Computed values

At the r2SCAN+rVV10 level, the 180° DW on (314̄0) in wurtzite-type BeO (an IDB* with a kink every 3½ cells, whose step moves those kinks, at -2% biaxial strain across the polar axis) shows a mean bond length of Be (inside a domain) of 1.624 Å, a mean bond length of Be (at the wall) of 1.617 Å and a mean bond length of Be (at the moving wall's transition state) of 1.615 Å.